Simulation summary

Compound  System  Functional  Calculated E_g (direct) [eV]  m_h* (harmonic average over directions) [m_e]  ΔE vs. the undeformed cell [meV/atom]  Half-trace of the in-plane stress tensor (compression negative) [GPa]  measured
chalcopyrite AgGaTe₂  biaxial ε_∥ = +0.5%, (001) plane  hybrid DFT (HSE06)  1.175  0.210  0.218  0.245  unstrained AgGaTe2 (chalcopyrite, I-42d): band gap = 1.32 eV (300 K)